Computed values

We ran r2SCAN on a (100)-cut slab of PdYAs (thickness ≈ 14 Å, indices referred to the ordered cell, Sc substituted for the outermost Y) and found that its mean density of states in a window of roughly ±0.2 eV centred on E$_{F}$ is 0.199 states/eV per atom.
We ran PBEsol on the (10$\bar{1}$0) face of ReO$_{3}$ (rhenium trioxide) (space group P6/mmm) (film thickness 12.3 Å) and found that its electron work function is 6.45 eV. Experimentally, ReO3 (Pm-3m) has a work function of 6.75 eV (polycrystalline thin film).
We ran r2SCAN on the (1 0 0) face of Pt$_{2}$ScSi$_{2}$ (space group P4/nmm) (film thickness 7.7 Å) and found that its mean density of states in a window of roughly ±0.2 eV centred on E$_{F}$ is 0.600 states/eV per atom.
When copper replacing cobalt in PtCoO$_{4}$ (space group I4$_{1}$md) (1 of 4 replaced) is calculated with PBEsol (remark: doubtful), the substitutional energy is 1.88 eV.
When a neutral nitrogen interstitial in In$_{4}$Ca$_{9}$N (space group P$\bar{1}$) (calculated in a cell of 28 atoms) is calculated with r2SCAN, the greatest distance moved by any host atom is 0.364 Å.
When InCu$_{2}$Sc$_{2}$ (space group P4/mbm) is calculated with r2SCAN, the volume is 17.9 Å^3/atom.
When Al$_{2}$RhRu$_{2}$Ti (space group P4mm) is calculated with PBEsol, the mean density of states in a window of roughly ±0.4 eV centred on E$_{F}$ is 0.404 states/eV per atom.
When SrAu4ZnIn (space group I-4m2) is calculated with HSE06 (remark: doubtful: it includes the strain energy of another functional's geometry), the formation energy is -0.45 eV per atom.